Computed values

We ran r²SCAN+rVV10 on the reaction Ca-O + H2O → Ca-OH + H-O of one molecule with one Ca-O bond in CaMgSi2O6 glass (at one 2.45 Å bond picked for a low transition state and for a low product, with the attacked Ca bonded to 5 O, and the leaving O to 1 Si, 1 Mg and 1 Ca at angles of 98° and 137° to the bond, with the molecule beside it, before it reacts) (remark: a learned potential made the glass; other bonds change too) and found that its Bader atomic charge Q of the attacked calcium centre is 1.63 e, its Bader charge on the leaving O atom is -1.60 e, its Bader charge on the O atom of the molecule is -1.38 e and its Bader charge of the transferred hydrogen is 0.63 e.